Relaxed structures from a DFT study of the gas-phase protolysis RhCp(CO)2 + CH3SH → Rh(CH3S)(CO)2 + CpH

They can include metastable forms and fragments. Learned potentials proposed many of the starting structures.

The products' complex (8 C, 9 H, 2 O, 1 Rh and 1 S atoms, singlet), relaxed in ωB97X-D3(BJ):
21
pbc="F F F"
Rh 0.249 -0.207 -0.78
C 0.164 0.417 1.47
H 0.742 -0.423 1.858
C -1.148 0.356 1.045
H -1.76 -0.546 0.993
C -1.678 1.731 0.938
H -2.682 1.974 0.586
C -0.73 2.602 1.333
H -0.817 3.69 1.34
C 0.515 1.861 1.738
H 0.712 1.986 2.82
C 0.76 -0.881 -2.447
O 1.073 -1.304 -3.456
C 0.432 1.588 -1.361
O 0.559 2.659 -1.735
C 0.474 -3.623 -1.213
H 0.353 -4.602 -0.726
H -0.18 -3.599 -2.096
H 1.521 -3.527 -1.532
S 0.017 -2.364 0.002
H 1.424 2.212 1.221
